First-principles data

Compound & Symmetry & System & Functional & Remark & Result \\
\hline
otherwise H-saturated Si(110) surface & - & band of the bend of SiH bonded to three Si (2 modes per cell) beside the reacting site before the step Si2H6(g) → SiH3* + SiH3* (at two bonded surface atoms (bare Si and bare Ge)), 1.3 nm² cell & rev-vdW-DF2 & - & intensity-weighted average harmonic wavenumber 604 1/cm \\
CO on β-Si$_{3}$N$_{4}$(10$\bar{1}$0) with surface coverages of 4.5 NH$_{2}$/nm² and 4.5 NH/nm² & - & coverage 0.76 per nm², intact & r2SCAN+rVV10 & not checked against measurements & adsorption energy, negative when adsorption is favourable -0.20 eV \\
orthorhombic Ru$_{2}$Si & Pnma & N-vacancy pair ($\mathrm{N_{i}}$–$\mathrm{V_{Ru}}$), vacancy on the 4c Ru site whose nearest neighbor is Si at 2.44 Å, in a hole beside the vacant site & PBEsol & not checked against measurements & defect formation energy relative to the lowest-energy N site at the Ru-rich limit where a native defect becomes spontaneous 1.22 eV; defect formation energy relative to the lowest-energy N site at the Si-rich limit where a native defect becomes spontaneous 0.54 eV; ΔE$_{f}$ relative to the most stable N site (midpoint chemical potentials) 0.88 eV \\
dissociative ionization of gas-phase RhCl(CO)$_{3}$ by electron impact to give Rh(CO)$_{3}$⁺ + Cl + 2e⁻ & - & - & CCSD(T)//ωB97X-D3(BJ) & not checked against measurements & thermochemical threshold at 0 K 11.12 eV \\
Ag diffusion along the coincidence interface of Cu(111) with two sheets of graphene & - & matched at 12:13 surface cells, rotated by 16.1°, graphene strained by -1.5% and -1.5% & RPBE+D4 & the same calculation in r2SCAN missed its lab check; an idealized interface & substitutional Ag energy relative to the most stable Ag site there 0.00 eV; E(Ag_Cu + V_Cu pair) − E(most stable Ag state there) 0.98 eV \\
atomic P adsorbate on the CoSi$_{2}$ (110) facet terminated by both Co and Si & - & 1.2 P atoms/nm², most stable site & BEEF-vdW on rescaled rev-vdW-DF2 geometries & the same calculation in rev-vdW-DF2 missed its lab check on pure metals & binding energy of P to the surface with respect to gaseous PH$_{3}$ minus 3/2 H$_{2}$ (negative when exothermic) -0.97 eV \\
bare amorphous Al2O3 & - & one impact of a neutral 15 eV Ar atom, incident along the normal, aimed at a point 0.1 Å from the middle of the widest gap between the top atoms, on a line that passes 0.60 Å from O 1.6 Å below the top and 1.78 Å from Al 1.7 Å below the top, slab at 0 K, at the moment of the greatest force on the projectile & r2SCAN molecular dynamics & one trajectory, not a mean; a learned potential made the glass & projectile force F$_{proj}$ 15.4 eV/Å; r$_{NN}$(projectile–O) 1.84 angstrom; depth z of the projectile (z = 0 at the topmost host atom, z > 0 below) 0.19 angstrom; projectile kinetic energy 6.70 eV \\
clean (100)-oriented TiN surface & - & C atom (in C2H6N; bonded to 3 H and N; C-N 1.46 Å; one of 3 alike) of the adsorbed product of the step Hf(NMe2)3* → Hf(NMe2)2* + NMe2* (earlier: Hf(NMe2)4 dissociates at its bond to NMe2), coverage 0.86 per nm² & r2SCAN ΔSCF on r2SCAN+rVV10 geometries & not checked against measurements; the program warned about the relaxation's electronic state; the product may have lower forms & core-level C 1s binding-energy shift (relative to C bonded to 3 H and N in gaseous Hf(NMe2)4, a mean over 8 such atoms, after adding the adsorbate-free surface's work function) -2.38 eV; initial-state part of the C 1s shift (relative to C bonded to 3 H and N in gaseous Hf(NMe2)4, a mean over 8 such atoms, after adding the adsorbate-free surface's work function) -0.30 eV; final-state (screening) part of the C 1s shift (relative to C bonded to 3 H and N in gaseous Hf(NMe2)4, a mean over 8 such atoms, after adding the adsorbate-free surface's work function) -2.08 eV \\
O$_{2}$* dissociation to 2 O* on Ir(111) + 2.5 Me-amd/nm² & - & 1.61 nm² cell, Me-amd: N,N'-dimethylacetamidinate & rev-vdW-DF2 & - & breaking O–O bond length in the transition state 1.66 angstrom; TS imaginary mode frequency with a frozen slab (absolute value) 357 1/cm; net QTAIM charge on the adsorbate in the transition state -0.98 e; zero-point energy correction to the forward activation energy -0.03 eV \\
amorphous ternary oxide containing indium and zinc in a mole ratio of 2 to 1 & - & O atom (bonded to 2 In and 2 Zn; 3.20 Å from the defect) at an O vacancy holding two H (charge 0; as two H on metals; the missing O was bonded to 4 In; nearest metals In at 2.1 Å, In at 2.3 Å, In at 2.4 Å, In at 2.8 Å and Zn at 3.7 Å) & HSE06 on r2SCAN geometries & such values missed their lab check; a learned potential made the glass & ¹⁷O quadrupole coupling C_Q (eQV_zz/h) -1.97 MHz \\
RuCl₂(CO)₃* → RuCl(CO)₃* + Cl* step on Al-terminated RuAl(100) at a CH₃ precoverage of 5.6 nm⁻² & - & lateral cell area: 1.07 nm² & harmonic transition-state theory on RPBE//rev-vdW-DF2 & the layer rearranges into a higher form than its reference, and a lower one may exist; may be too fast, as any rise to the separated fragments isn't counted & log10 of the forward rate constant in s⁻¹ at 200 °C 4.5; log10 of the forward rate constant in s⁻¹ at 300 °C 5.9; log10 of the forward rate constant in s⁻¹ at 400 °C 6.9 \\
hafnon (hafnium orthosilicate) & - & vanadium-on-Hf substitution, charge -2, spin 3/2, about C2v symmetry, nucleus: O with 1 Si at 1.60 Å, 1 Hf at 2.16 Å and 1 V at 2.22 Å, 2.22 Å from the atom with the most spin, mean of 2 alike & HSE06 & - & oxygen-17 hyperfine interaction tensor eigenvalue closest to zero -4.75 MHz; intermediate-magnitude principal value of the ¹⁷O hyperfine tensor -5.62 MHz; oxygen-17 hyperfine interaction tensor eigenvalue farthest from zero -6.98 MHz; core-polarization contribution to the ¹⁷O isotropic hyperfine coupling constant 0.03 MHz \\
α-PdCl$_{2}$ (110) & - & reaction Pd* + 2 Cl* + H2O(g) → Pd vacancy + PdCl(OH)(g) + HCl(g) at a top Pd atom (originally bonded to 4 Cl), 1.55 nm² cell & rev-vdW-DF2//r2SCAN+rVV10 & r2SCAN+rVV10 missed its lab check on which materials etch; another spin state is close in energy & overall energy of reaction per atom etched 5.41 eV \\
cubic SrTiO3 & Pm-3m & interstitial Pt & HSE06 & a lower state may be missing; spin-orbit coupling matters here, and is left out; less sure for a partly filled d or f shell; the host's gap is unsure; this method missed its lab check & (3+/2+) level relative to the valence band maximum 0.50 eV; (3+/2+) level's depth below the conduction band minimum 2.84 eV \\
aqueous complexation of [Cu(H$_{2}$O)$_{4}$]⁺ by C$_{7}$H$_{3}$NO$_{4}$²⁻ yielding [Cu(C$_{7}$H$_{3}$NO$_{4}$)(H$_{2}$O)]⁻ + 3 H$_{2}$O & - & ligand, in any protonation state: dipicolinate & LC-ωPBE-D3(BJ)/SMD//B3LYP-D4 with no outer waters & the same calculation in ωB97M-V/SMD missed its lab check; the method's mean absolute error on like measurements is 10.4 log units & log10 K$_{assoc}$ at T = 25 °C 15.2 \\
wurtzite aluminium nitride & - & Ga-Zn pair ($\mathrm{Ga_{Al}}$–$\mathrm{Zn_{Al}}$), charge +1, spin 1, about Cs symmetry, nucleus: N with 3 Al at 1.91 Å and 1 Zn at 2.15 Å, with the most spin & HSE06 & - & nitrogen-14 hyperfine interaction tensor eigenvalue closest to zero -5.12 MHz; nitrogen-14 hyperfine interaction tensor eigenvalue with the middle absolute value -6.47 MHz; A(¹⁴N) principal value (largest in magnitude) 34.1 MHz; core-polarization correction to the ¹⁴N Fermi-contact hyperfine coupling -13.9 MHz \\
hydroxylated wz-ZnO(0001) (5.6 μ-OH nm⁻²) & - & surface Zn atom (bonded to 4 O; 1.3 Å below the adsorbate-free surface's top heavy atom; one of 2 alike) beside the adsorbed product of the step O-H* + ZnMe2 → O-ZnMe* + CH4, coverage 0.92 per nm² & PBEsol ΔSCF on r2SCAN+rVV10 geometries & its lab check passed, but had no case like this; the slab has an unscreened polarization field; the slab's own field lowers the top's lines by roughly 0.2 eV against the substrate's; the product may have lower forms & Zn 2p3/2 CLS relative to the substrate component 0.29 eV \\
atomic Cl adsorbed on Al-terminated D023-ZrAl3(110) & - & - & RPBE//rev-vdW-DF2 & the same calculation in rev-vdW-DF2 missed its lab check on binding energies & ΔG$_{ads}$ (harmonic approximation, 200 °C, 10 Pa) -2.74 eV; ΔG$_{ads}$ (harmonic approximation, 300 °C, 10 Pa) -2.53 eV; ΔG$_{ads}$ (harmonic approximation, 400 °C, 10 Pa) -2.33 eV \\
SiH$_{3}$N(CH$_{3}$)$_{2}$* → N(CH$_{3}$)$_{2}$* + SiH$_{3}$* on Nb-precovered, Si-terminated NbSi$_{2}$(10$\bar{1}$2) (16.9 Nb/nm²) & - & 1.53 nm² cell & harmonic transition-state theory on optB88-vdW//rev-vdW-DF2 & the same calculation in rev-vdW-DF2 missed its lab check on clean surfaces' barriers; the surface itself rearranges; the layer rearranges into a lower form than its reference; an adsorbed state may be short-lived; it may split as it lands; counts from the reactant's rearranged layer; the layer is metastable; only an estimate, as no saddle converged; may be too fast, as any rise to the separated fragments isn't counted & log10 of the forward rate constant in s⁻¹ at 200 °C 12.0; log10 of the forward rate constant in s⁻¹ at 300 °C 12.1; log10 of the forward rate constant in s⁻¹ at 400 °C 12.2 \\
interstitially incorporated O close to where the SiO$_{2}$ film meets the Si(001) substrate in model 2 & - & 1.5 Å into the Si from interface 1, bonded to 2 Si at charge 0, Fermi level at the VBM of Si, against O2 molecules & r2SCAN & one site in one model; not checked against measurements & formation energy, charge state 0 -4.71 eV \\
amorphous ternary oxide containing indium and gallium in a mole ratio of 1 to 2 & - & O atom (bonded to 1 In and 2 Ga; 2.95 Å from the defect) at interstitial H (charge -1; as H on metal; nearest metals Ga at 1.5 Å, Ga at 1.9 Å, Ga at 2.8 Å, In at 3.0 Å and Ga at 3.1 Å) & HSE06 on r2SCAN geometries & such values missed their lab check; a learned potential made the glass; usually not the lowest form at this charge & ¹⁷O quadrupole coupling C_Q (eQV_zz/h) 5.56 MHz \\
Al substituting for Ga, with F added, near the a-Al$_{2}$O$_{3}$/a-InGaZnO$_{4}$ interface & - & 0.4 Å into the amorphous InGaZnO4 from interface 1 & HISS & one site in one model; includes a wider rearrangement of the stack; involves a charge at which the stack's own anions bond to each other; the same calculation in HSE06 missed its lab check & Fermi level above the amorphous InGaZnO$_{4}$ VBM at which charge states +2 and -1 have equal formation energy 2.21 eV \\
O adatom on W(211) & - & - & transition-state theory on PBEsol & the same calculation in r2SCAN+rVV10 missed its lab check on barriers & surface-diffusion hop rate per path, second-lowest-barrier direction, 25 °C 5e-15 s⁻¹; surface-diffusion hop rate per path, second-lowest-barrier direction, 100 °C 1.4e-09 s⁻¹; surface-diffusion hop rate per path, second-lowest-barrier direction, 250 °C 0.0024 s⁻¹; surface-diffusion hop rate per path, second-lowest-barrier direction, 400 °C 6.7 s⁻¹ \\
MgO & Fm-3m & Cd on Mg's site, charge +1, spin 1/2, about D2h symmetry, nucleus: Mg with 6 O at 2.06 to 2.15 Å, 2.15 Å from the atom with the most spin, mean of 4 alike & HSE06 & the isotropic part lacks core polarization & ²⁵Mg principal hyperfine coupling constant of smallest magnitude 1.03 MHz; ²⁵Mg A-tensor eigenvalue ranked second by absolute value 1.09 MHz; magnesium-25 hyperfine interaction along the principal axis of strongest coupling 1.26 MHz \\
InGaZnO$_{4}$ (amorphous) & - & In atom (bonded to 6 O; 2.66 Å from the defect) at interstitial H (charge +1; as a hydroxyl; nearest metals Zn at 2.6 Å, In at 2.6 Å, Ga at 2.6 Å, In at 2.7 Å and Zn at 2.8 Å) & LAK on r2SCAN geometries & such values missed their lab check, which had only other elements; a learned potential made the glass; includes a lasting rearrangement of the glass; the sign means little, as η is near 1 & ¹¹⁵In NQCC (C_Q) -119 MHz \\
amorphous In-Ga-Zn oxide (In:Ga:Zn = 3:2:1) & - & O atom (bonded to 2 In and 1 Ga; 3.01 Å from the defect) at an O vacancy with one H 3.5 Å away (charge -1; as H on metal; the missing O was bonded to 1 Ga and 3 Zn; the metals nearest to the vacant site are Zn at 1.5 Å, Ga at 1.7 Å, Zn at 2.0 Å, In at 3.3 Å and Ga at 3.5 Å) & r2SCAN & not checked against measurements; a learned potential made the glass; metals trap two of the electrons, and in HSE06 such forms are almost never as stable as charge +1; without the cell's charged background, about 0.2 eV higher per unit of positive charge; with the core hole its sign may differ & initial-state O 1s core-level binding energy shift relative to the O average in the defect-free film -0.17 eV; ΔE$_{B}$(O 1s, initial state) with respect to the same site in the defect-free cell -0.21 eV \\
amorphous ternary oxide containing indium and gallium in a mole ratio of 1 to 1 & - & O atom (bonded to 1 In and 2 Ga at 1.86 to 2.11 Å), defect-free, quenched sample 6 & LAK on r2SCAN geometries & such values missed their lab check; a learned potential made the glass & ¹⁷O quadrupole coupling C_Q (eQV_zz/h) 2.45 MHz \\
amorphous SiOₓ with x = 1.5 (modelled as Si44O66) & - & one triplet O2 molecule, at one cell's lowest site, centred 3.03 Å from the nearest atom of the undisturbed glass, closest contact O to O 3.10 Å, at rest & r2SCAN+rVV10 & the glass is a bond-switching model; the search can miss sites where the gas takes an electron or reacts & harmonic vibrational frequency of the guest's highest mode with the glass atoms frozen 1640 1/cm; harmonic vibrational frequency of the guest's 2nd highest mode with the glass atoms frozen 100 1/cm; harmonic wavenumber ν̃ of the 3rd highest guest mode in a rigid glass matrix 80 1/cm; 4th highest harmonic vibrational wavenumber of the guest in the rigid glass 70 1/cm; 5th highest harmonic vibrational wavenumber of the guest in the rigid glass 60 1/cm \\
single C atom inserted into amorphous Ta$_{50}$Si$_{20}$N$_{30}$ & - & in one cell, at the highest saddle of the easiest endless path, with nearby atoms Si 1.89, Si 1.90, Ta 2.12, Ta 2.17, Ta 2.34 Å away, without zero-point energy & r2SCAN & not checked against measurements; a most stable site has a host atom moved to another place, and a lower one may have been missed; for H in metallic glasses such barriers are mostly above the measured ones; a learned potential made the glass & diffusion activation energy 2.55 eV \\
pre-reactive complex for gas-phase ligand exchange between TiH$_{2}$Br$_{2}$ and BH$_{3}$ to form TiH$_{3}$Br and BH$_{2}$Br & - & singlet & ωB97X-D3(BJ) & - & r(B–Br) for the bond made in the reaction 3.81 angstrom; Mayer bond order for the boron–bromine bond established in the course of the reaction 0.00 \\
Cp2MoH2(ads) → CpMoH2(ads) + Cp(ads) on Mo(110) with 4.6 H/nm² preadsorbed & - & 1.75 nm² cell & harmonic transition-state theory on r2SCAN+rVV10//rev-vdW-DF2 & the same calculation in rev-vdW-DF2 missed its lab check on clean surfaces' barriers; an adsorbate's ring lies on the surface, and has nearly left its metal; may be too fast, as any rise to the separated fragments isn't counted & log10 of the forward rate constant in s⁻¹ at 200 °C 9.4; log10 of the forward rate constant in s⁻¹ at 300 °C 10.0; log10 of the forward rate constant in s⁻¹ at 400 °C 10.5 \\
Fe on Ga's site with added H near the interface of Si3N4 on the polar faces of GaN & - & 3.2 Å into the GaN from interface 1, the Ga face, (0001), of GaN against Si3N4 & HSE06 & one site in one model; its depth differs with its charge & M$_{tot}$ (spin) for charge state 0 4 Bohr magnetons; highest Hirshfeld atomic spin density, on Fe, q = 0 3.54 Bohr magnetons \\